{"formula": "LaYRu4", "sg": "F-43m, no. 216", "case": "neutral V_Y, 24-atom cell, μi = μi(pure element)", "xc": "PET-OMAD-S (machine-learned potential)", "formation energy [eV]": 3.40}
{"formula": "Sc5SiSe3S", "sg": "Cm", "xc": "PET-MAD-S 1.6 (machine-learned potential)", "heat of formation [eV/atom]": -1.72}
{"formula": "Pd4GeSe8", "sg": "R-3m, no. 166", "case": "neutral V_Pd (site 2 of 2), 26 atoms/cell", "xc": "r²SCAN", "avg. 1NN radial relaxation around the defect (+ outward, − inward) [Å]": 0.052, "largest host-atom relaxation distance [Å]": 0.809}
{"formula": "L12-ordered CoPt3", "case": "(111) face, t_film = 11.1 Å", "xc": "optB88-vdW", "magnetic moment per atom [Bohr magnetons per atom]": 0.71}